First-principles data

Mo₄WNb(100) (space group Cmm2), 9.5 Å film; HISS; calculated E_gap: 0.0 eV
Sn₄CdSe₅(100) (space group I4/m), 18.6 Å film; WC (remark: doubtful: it includes the strain energy of another functional's geometry); surface energy γ: 0.5 J/m^2
SnBr2 (space group P-3m1), sheet, 4 layers; rev-vdW-DF2; EA: 4.6 eV
La₂Ti₂O₇ (lanthanum dititanate) (space group C2/m), (110) slab, 17.3 Å film; GGA-PBEsol; calculated direct band gap: 3.841 eV; vs lab value: bulk La2Ti2O7 (monoclinic perovskite, P21): band gap = 3.8 eV
Sr2Ag2Ge (space group C2/c), (010) surface, 8.9 Å film; r²SCAN; electronic density of states near the Fermi level (within about 0.2 eV): 0.422 states/eV per atom
MoSi2-type AlCr₂, In_{Al} center, 1 in 9; OFR2 (remark: doubtful: the average over energy may be far from the value at the Fermi level itself, and can even change the other way); electronic density of states near the Fermi level (within about 0.4 eV): 0.767 states/eV per atom
SrPb2TeSe2 (space group Imm2); PET-MAD-S 1.6 (machine-learned potential); E_form: -1.2 eV/atom
TaBiBa₂O₆ (space group R-3), Ni_{Bi} center, 1 in 4; PBEsol+DMFT; maximum dynamically screened moment of a d shell in the paramagnetic state: 1.896 Bohr magnetons; largest equal-time local magnetic moment of any d shell: 1.924 Bohr magnetons
AuIn8 (space group I4/mmm), (100) surface, 4.9 Å film; HISS (remark: doubtful: it includes the strain energy of another functional's geometry); surface energy γ: 0.5 J/m^2
InAuHf (space group I4/mmm), neutral V_{In} center, 30-atom cell, from the pure elements; SG4 (remark: doubtful: it includes the strain energy of another functional's geometry); E_f: 1.6 eV
In2GaAlTe4 (space group I-42m), (100) surface, 16.6 Å film; HISS (remark: doubtful: it includes the strain energy of another functional's geometry); surface energy γ: 0.1 J/m^2
Ti2Ni-type PtHf₂; MACE-MPA-0 (machine-learned potential); E_form: -0.8 eV/atom
Ta₂MgN₄ (space group Cmcm), C_{N} center (next to 2 Mg and 2 Ta), 1 in 24; r2SCAN+D3(BJ)-ATM; total magnetization of the cell: 1 Bohr magnetons; largest local spin magnetic moment μ_spin: 0.455 Bohr magnetons
BaMg4Pd (space group Pmma), neutral Ba vacancy, 24-atom cell, from the pure elements; r2SCAN+SOC (remark: doubtful: it includes the strain energy of another functional's geometry); E_f: 2.1 eV
rhombohedral graphite (C) (space group R-3m), P substituting for C, 1 in 50; r2SCAN+rVV10 (remark: doubtful); total magnetization of the cell: 0.481 Bohr magnetons; largest local spin magnetic moment μ_spin: 0.042 Bohr magnetons
Hg₂CdS₂Se (space group C2), neutral Cuᵢ center, 24-atom cell, from the pure elements; vdW-DF-cx (remark: doubtful: it includes the strain energy of another functional's geometry); E_f: 1.1 eV
WHfSi₂C₄ (space group P3m1), Al_{Si} center (site 1 of 2), 1 in 8; GGA-PBEsol; energy of substitution: 0.7 eV
In₂CuAu₉ (space group P4/mmm), Ga_{Au} center (site 4 of 4), 1 in 18; r²SCAN; energy of substitution: -0.1 eV
NbZnLaBaO₆ (space group P1), S_{O} center (site 3 of 6), 1 in 24; HSE; calculated maximum gap around the Fermi energy: 4.421 eV; calculated E_gap (HOMO-LUMO): 4.421 eV
Sn₅Ge₅Si₂ (space group Pm), Al_{Ge} center (next to 2 Ge and 2 Sn), 1 in 10; HSE12s; electronic density of states near the Fermi level (within about 0.4 eV): 0.147 states/eV per atom
NiRh2S4 (space group I41/amd), Br substituting for S, 1 in 16; BEEF-vdW; electronic density of states near the Fermi level (within about 0.4 eV): 0.614 states/eV per atom
HfNiAs₂(001) (space group Pnma), 13.0 Å film; SevenNet-0 (machine-learned potential); surface energy γ: 1.0 J/m^2
Ni₄TiP₂ (space group P4₂/mnm), As_{P} center, 1 in 8; BEEF-vdW; energy of substitution: 1.0 eV
Ir₂ZrHfCa (space group I-4m2); WC (remark: doubtful: it includes the strain energy of another functional's geometry); excess enthalpy over a mechanical mixture of I4/mmm CaHf₂Ir₂ and I4/mmm CaZr₂Ir₂: 0.102 meV atom⁻¹